Computed values

extra Si atom at an interstitial site near the SiO2/Si3N4 interface, 6.6 Å into the amorphous Si3N4 from interface 2, bonded to 4 N at charge +4, bonded to 1 H + 2 N + 1 Si at charge -2 by DFT-HSE06 (remark: one site in one model; the defect moves or rebonds away from this site) => net spin polarization N↑ − N↓ in charge state 0 0.00 μ_B, d(Si–N), shortest bond of the Si atom, q = 0 1.764 angstrom, intrinsic atomic orbital (IAO) partial charge of Si in charge state 0 1.00 e
W adatom defect in free-standing monolayer h-BN by DFT-HSE06 (remark: such sites, shapes and spins missed their lab check) => spin magnetic moment per supercell, charge state +1 5 μ_B, nearest-neighbor W–N distance in charge state +1 2.15 angstrom, Bader charge of the W atom in charge state +1 0.75 e, spin magnetic moment per supercell, charge state 0 6 μ_B, nearest-neighbor W–B distance in charge state 0 3.36 angstrom, Bader charge of the W atom in charge state 0 0.04 e
a Ga dangling bond (backed by three N) near the interface of SiO2 on the polar faces of GaN, 0.6 Å into the GaN from interface 1, the Ga face, (0001), of GaN against SiO2 by DFT-HSE06 (remark: one site in one model) => net spin polarization N↑ − N↓ in charge state +1 0.00 μ_B, d(Ga–N), shortest bond of the Ga atom, q = +1 1.868 angstrom, intrinsic atomic orbital (IAO) partial charge of Ga in charge state +1 0.96 e
an O vacancy near the interface of amorphous Al2O3 on amorphous In3GaZn2O8, 5.2 Å into the amorphous Al2O3 from interface 1, at a site bonded to 4 Al by DFT-HSE06 (remark: one site in one model) => net spin polarization N↑ − N↓ in charge state 0 0.00 μ_B, shortest distance between Al atoms on opposite sides of the vacancy, charge state 0 2.77 angstrom
Ru on W's site in free-standing monolayer 2H-WS2 by DFT-HSE06 (remark: such sites, shapes and spins missed their lab check) => spin magnetic moment per supercell, charge state +2 0.0 μ_B, nearest-neighbor Ru–S distance in charge state +2 2.37 angstrom, Bader charge of the Ru atom in charge state +2 0.52 e, spin magnetic moment per supercell, charge state +1 1 μ_B, nearest-neighbor Ru–S distance in charge state +1 2.33 angstrom, Bader charge of the Ru atom in charge state +1 0.55 e
Si dangling bond with three C neighbors and an added H atom near the polar 4H-SiC/SiO2 interface, depth 0.8 Å in the 4H-SiC, SiO2 on Si-face (0001), interface 1 by DFT-HSE06 (remark: one site in one model) => net spin polarization N↑ − N↓ in charge state 0 0.00 μ_B
substitutional defect Re_Pt in an unsupported 1T-PtSe2 sheet one monolayer thick by DFT-HSE06 (remark: such sites, shapes and spins missed their lab check) => spin magnetic moment per supercell, charge state -1 2 μ_B, nearest-neighbor Re–Se distance in charge state -1 2.54 angstrom, Bader charge of the Re atom in charge state -1 0.97 e
an O vacancy near the interface of HfO2/SiO2 on Si(110), 2.5 Å into the amorphous SiO2 from interface 1, the upper (110) face of Si against SiO2, at a site bonded to 2 Si by DFT-HSE06 (remark: one site in one model) => net spin polarization N↑ − N↓ in charge state +2 0.00 μ_B, shortest distance between Si atoms on opposite sides of the vacancy, charge state +2 4.06 angstrom
H_i near the Al2O3/4H-SiC(0001) interface, 5.2 Å into the 4H-SiC from interface 1, the Si face, (0001), of 4H-SiC against Al2O3, bonded to 1 C + 1 Si at charge +1, bonded to 4 Si at charge -1 by DFT-HSE06 (remark: one site in one model) => net spin polarization N↑ − N↓ in charge state 0 1 μ_B, intrinsic atomic orbital (IAO) partial charge of H in charge state 0 -0.01 e, largest Hirshfeld atomic magnetic moment, on H, in charge state 0 0.23 μ_B
a Ga vacancy near the interface of Al2O3 on GaN(0001), 6.1 Å into the GaN from interface 1, the Ga face, (0001), of GaN against Al2O3, at a site bonded to 4 N by DFT-HSE06 (remark: one site in one model; the defect moves or rebonds away from this site) => net spin polarization N↑ − N↓ in charge state +3 0.00 μ_B, shortest distance between N atoms on opposite sides of the vacancy, charge state +3 1.52 angstrom
O vacancy with added N near the amorphous HfO2/amorphous InGaZn4O7 interface, a-InGaZn4O7 side of interface 1, d = 6.7 Å by DFT-HSE06 (remark: one site in one model) => net spin polarization N↑ − N↓ in charge state +1 0.00 μ_B, d(N–O), shortest bond of the N atom, q = +1 1.521 angstrom, intrinsic atomic orbital (IAO) partial charge of N in charge state +1 -0.72 e
near-interface oxygen vacancy in a-Al2O3/a-InGaZnO4, 0.7 Å from interface 2 in a-InGaZnO4, coordinated by 1 Al, 1 Ga and 1 In by DFT-HSE06 (remark: one site in one model) => net spin polarization N↑ − N↓ in charge state +1 1 μ_B, shortest distance between neighboring atoms across the vacancy, Ga-In, charge state +1 2.79 angstrom, largest Hirshfeld atomic magnetic moment, on Ga, in charge state +1 0.42 μ_B